Simulation summary

| Compound | Space group | Theory | Result |
|---|---|---|---|
| YNiRh intermetallic | P6̄m2, #187 | PBEsol | elastic stiffness coefficient c33 135.5 GPa; elastic stiffness coefficient c44 43.91 GPa; Poisson's ratio ν_H in the Hill approximation 0.338; longitudinal wave velocity of the polycrystalline aggregate 4.878 km s⁻¹; polycrystalline shear wave velocity 2.416 km s⁻¹; θ_D from the mean sound velocity 309.7 K |
| calcium aluminum nitride (Ca₃AlN₃) | P4/mmm, #123 | HSE06 | elastic stiffness coefficient c33 152.3 GPa; elastic stiffness coefficient c44 26.17 GPa; Poisson's ratio ν_H in the Hill approximation 0.293; longitudinal wave velocity of the polycrystalline aggregate 6.886 km s⁻¹; polycrystalline shear wave velocity 3.728 km s⁻¹; θ_D from the mean sound velocity 488.5 K |
| cesium calcium arsenide (CsCaAs) | P4/nmm, #129 | PBEsol | elastic stiffness coefficient c33 34.56 GPa; elastic stiffness coefficient c44 6.86 GPa; Poisson's ratio ν_H in the Hill approximation 0.277; longitudinal wave velocity of the polycrystalline aggregate 3.118 km s⁻¹; polycrystalline shear wave velocity 1.731 km s⁻¹; θ_D from the mean sound velocity 174.1 K |
| V₂Ru intermetallic | P3̄m1, #164 | PBEsol | elastic stiffness coefficient c33 386.2 GPa; elastic stiffness coefficient c44 139.2 GPa; Poisson's ratio ν_H in the Hill approximation 0.305; longitudinal wave velocity of the polycrystalline aggregate 6.893 km s⁻¹; polycrystalline shear wave velocity 3.654 km s⁻¹; θ_D from the mean sound velocity 517.6 K |
| HfNbCSn | P6₃mc, #186 | PBEsol | elastic stiffness coefficient c33 281.2 GPa; elastic stiffness coefficient c44 111.2 GPa; Poisson's ratio ν_H in the Hill approximation 0.292; longitudinal wave velocity of the polycrystalline aggregate 5.111 km s⁻¹; polycrystalline shear wave velocity 2.771 km s⁻¹; θ_D from the mean sound velocity 364.4 K |
| chromium phosphide (CrP₂) | P6₃/mmc, #194 | SOGGA11 | elastic stiffness coefficient c33 438.2 GPa; elastic stiffness coefficient c44 80.99 GPa; Poisson's ratio ν_H in the Hill approximation 0.290; longitudinal wave velocity of the polycrystalline aggregate 7.294 km s⁻¹; polycrystalline shear wave velocity 3.969 km s⁻¹; θ_D from the mean sound velocity 537.5 K |
| SnCN2 | P63/mmc | PBEsol | elastic stiffness coefficient c33 126.0 GPa; elastic stiffness coefficient c44 17.99 GPa; Poisson's ratio ν_H in the Hill approximation 0.365; longitudinal wave velocity of the polycrystalline aggregate 4.601 km s⁻¹; polycrystalline shear wave velocity 2.119 km s⁻¹; θ_D from the mean sound velocity 281.5 K |
| HfPt₂Se₃Te₃ | P3m1, #156 | rVV10 | elastic stiffness coefficient c33 41.19 GPa; elastic stiffness coefficient c44 20.63 GPa; Poisson's ratio ν_H in the Hill approximation 0.254 |
| magnesium gallium selenide (MgGa₂Se₄) | P4̄2m, #111 | PBEsol | elastic stiffness coefficient c33 50.68 GPa; elastic stiffness coefficient c44 21.99 GPa; Poisson's ratio ν_H in the Hill approximation 0.292; longitudinal wave velocity of the polycrystalline aggregate 3.816 km s⁻¹; polycrystalline shear wave velocity 2.069 km s⁻¹; θ_D from the mean sound velocity 235.6 K |
| Ir₂CoAl₃ intermetallic | P3̄m1, #164 | PBEsol | elastic stiffness coefficient c33 412.2 GPa; elastic stiffness coefficient c44 92.88 GPa; orientationally averaged unscreened plasma frequency 4.289 eV; ħω_p,ab 4.305 eV; ω_p ∥ c 4.258 eV; ρ × λ (directional average) 19.33 10⁻¹⁶ Ω m² |
| scandium zinc silicide (Sc₃Zn₄Si₂) | P6̄2m, #189 | PBEsol | elastic stiffness coefficient c33 186.1 GPa; elastic stiffness coefficient c44 97.94 GPa; Poisson's ratio ν_H in the Hill approximation 0.202; longitudinal wave velocity of the polycrystalline aggregate 6.330 km s⁻¹; polycrystalline shear wave velocity 3.870 km s⁻¹; θ_D from the mean sound velocity 504.4 K |
| NbMo₂SiC₄ | P3m1, #156 | PBEsol | elastic stiffness coefficient c33 292.4 GPa; elastic stiffness coefficient c44 99.40 GPa; Poisson's ratio ν_H in the Hill approximation 0.359; longitudinal wave velocity of the polycrystalline aggregate 7.084 km s⁻¹; polycrystalline shear wave velocity 3.325 km s⁻¹; θ_D from the mean sound velocity 485.9 K |